{"compound": "a-SnO2:H_i", "system": "156-atom cell, configuration 2", "method": "r2SCAN meta-GGA", "remark": "a learned potential made the glass; the activation energy is too high, to judge by measurements on In-Ga-Zn oxides", "long-range diffusion barrier relative to the most stable site, q = +1 [eV]": 1.57}
{"compound": "hydrogen interstitial (H_i) in a-In-Ga-Zn-O with In:Ga:Zn = 1:2:1", "system": "171-atom cell, configuration 6", "method": "HSE06 (relaxed in HSE06)", "remark": "a learned potential made the glass; the activation energy is too high, to judge by measurements", "long-range diffusion barrier relative to the most stable site, q = +1 [eV]": 0.94}
{"compound": "hydrogen interstitial (H_i) in amorphous In-Si oxide with In:Si = 5:1", "system": "155-atom cell, configuration 6", "method": "HSE06 hybrid DFT", "remark": "a learned potential made the glass; the activation energy is too high, to judge by measurements on In-Ga-Zn oxides", "long-range diffusion barrier relative to the most stable site, q = +1 [eV]": 1.69}
{"compound": "hydrogen interstitial (H_i) in amorphous Sn-Zn oxide with Sn:Zn = 1:1", "system": "155-atom cell, configuration 3", "method": "HISS", "remark": "a learned potential made the glass; the activation energy is too high, to judge by measurements on In-Ga-Zn oxides", "long-range diffusion barrier relative to the most stable site, q = +1 [eV]": 1.32}
{"compound": "hydrogen interstitial (H_i) in amorphous In-Ge oxide with In:Ge = 5:1", "system": "155-atom cell, configuration 3", "method": "DD-PBE0", "remark": "a learned potential made the glass; the activation energy is too high, to judge by measurements on In-Ga-Zn oxides", "long-range diffusion barrier relative to the most stable site, q = +1 [eV]": 1.24}
{"compound": "interstitial H in amorphous In2O3 (in cells of 150 atoms)", "system": "150-atom cell, configuration 3", "method": "r2SCAN meta-GGA", "remark": "a learned potential made the glass; the activation energy is too high, to judge by measurements on In-Ga-Zn oxides", "long-range diffusion barrier relative to the most stable site, q = +1 [eV]": 1.23}
{"compound": "hydrogen interstitial (H_i) in amorphous In-Sn oxide with In:Sn = 9:1", "system": "153-atom cell, configuration 4", "method": "HISS", "remark": "a learned potential made the glass; the activation energy is too high, to judge by measurements on In-Ga-Zn oxides", "long-range diffusion barrier relative to the most stable site, q = +1 [eV]": 1.17}
{"compound": "interstitial H in a-InGaZnO4 at a reduced density of 4.75 g/cm³", "system": "168-atom cell, configuration 4", "method": "HSE06 (relaxed in HSE06)", "remark": "a learned potential made the glass; the activation energy is too high, to judge by measurements", "long-range diffusion barrier relative to the most stable site, q = +1 [eV]": 1.22}